Simulation summary

We ran MS-PBEl on LaYCu2Si2 in P-3m1 (remark: doubtful: it includes the strain energy of another functional's geometry) and found that its E_f is -0.63 eV atom⁻¹.

When CdHg3S2TeSe in Imm2 is calculated with GGA-PBEsol, the E_f is -0.27 eV atom⁻¹.

We ran r2SCAN+rVV10+SOC on a sheet of HfTaS2Se2 in C2/m (1 layer) and found that its E_f is -1.27 eV atom⁻¹.

When Hf2Nb3TiC6 in C2/m is calculated with PET-OMat-S (machine-learned potential), the E_f is -0.76 eV atom⁻¹.

We ran HSE06 hybrid DFT on L12 TiPt3 in Pm-3m (remark: doubtful: it includes the strain energy of another functional's geometry) and found that its E_f is -1.01 eV atom⁻¹.

When Cu4Al in I4/m is calculated with GGA-PBEsol, the E_f is -0.16 eV atom⁻¹.

When Ir3Zn2Ga in Cmmm is calculated with DFT-LDA (remark: doubtful: it includes the strain energy of another functional's geometry), the E_f is -0.29 eV atom⁻¹.

When HfTi5In6 in Immm is calculated with r2SCAN meta-GGA, the E_f is -0.26 eV atom⁻¹.

We ran GGA-PBEsol on MoIr in P4/mmm and found that its E_f is -0.31 eV atom⁻¹.

We ran r2SCAN meta-GGA on GaAlBAs2P in C2 and found that its E_f is -0.26 eV atom⁻¹.

When PdRh4Pt3Ag4 in Cm is calculated with MACE-MPA-0 (machine-learned potential), the E_f is 0.08 eV atom⁻¹.

When BaSn2Ge in I-42m is calculated with r2SCAN+SOC (remark: doubtful: it includes the strain energy of another functional's geometry), the E_f is -0.40 eV atom⁻¹.

When NaSi3Ge3 in Cmc21 is calculated with DFT-LDA, the E_f is 0.02 eV atom⁻¹.

When ullmannite-type IrBiTe is calculated with GGA-PBEsol, the E_f is -0.23 eV atom⁻¹.

We ran DFT-LDA on BeSiP2 in Pmn21 (remark: doubtful: it includes the strain energy of another functional's geometry) and found that its E_f is -0.32 eV atom⁻¹.

When a 2D sheet of Janus SnSSe (number of layers: 1) is calculated with PET-MAD-S 1.6 (machine-learned potential) (remark: doubtful: it includes the strain energy of another functional's geometry), the E_f is -0.43 eV atom⁻¹.

When Sc5PtIn4 in P4/mmm is calculated with GGA-PBEsol, the E_f is -0.64 eV atom⁻¹.

We ran r2SCAN+rVV10 on BiGaO3 in Pmc21 and found that its E_f is -1.73 eV atom⁻¹.

When Au3In4Sb2 in Immm is calculated with optB88-vdW (remark: doubtful: it includes the strain energy of another functional's geometry), the E_f is -0.05 eV atom⁻¹.

When Pb3Zn2S5 in C2/m is calculated with rev-vdW-DF2 (remark: doubtful: it includes the strain energy of another functional's geometry), the E_f is -0.61 eV atom⁻¹.

When Lu2AuCu in Pmc21 is calculated with vdW-DF-cx (remark: doubtful: it includes the strain energy of another functional's geometry), the E_f is -0.55 eV atom⁻¹.

When Ti2RhPtGa2 in P-6m2 is calculated with GGA-PBEsol, the E_f is -0.81 eV atom⁻¹.

When Sc2Pt5Ge in Pbam is calculated with GGA-PBEsol, the E_f is -0.96 eV atom⁻¹.

We ran optPBE-vdW on a 2D sheet of PdV2S2Se4 in C2/m (number of layers: 1) (remark: doubtful: it includes the strain energy of another functional's geometry) and found that its E_f is -0.54 eV atom⁻¹.

When Ag2InSbSe4 in Aem2 is calculated with PET-MAD-S 1.6 (machine-learned potential), the E_f is -0.30 eV atom⁻¹.

We ran r2SCAN meta-GGA on Mg2RuGa in P63/mmc and found that its E_f is -0.21 eV atom⁻¹.

When Cu21SiGe2 in Immm is calculated with vdW-DF2 (remark: doubtful: it includes the strain energy of another functional's geometry), the E_f is 0.17 eV atom⁻¹.

We ran HSE06 hybrid DFT on Ti3Pd4 in I4/mmm (remark: doubtful: it includes the strain energy of another functional's geometry) and found that its E_f is -0.68 eV atom⁻¹.

We ran PET-OMat-S (machine-learned potential) on Ni3Ag6Sb2 in C2/m and found that its E_f is 0.14 eV atom⁻¹.

When Ge2Te3 in P-31m is calculated with LAK (remark: doubtful: it includes the strain energy of another functional's geometry), the E_f is 0.06 eV atom⁻¹.

We ran PET-OMat-S (machine-learned potential) on ordered AgAl0.75Ga0.25Te2 in P1 and found that its E_f is -0.30 eV atom⁻¹.

We ran HSE06 hybrid DFT on Mg4Zn4S3O2SeTe2 in Pmm2 (remark: doubtful: it includes the strain energy of another functional's geometry) and found that its E_f is -1.15 eV atom⁻¹.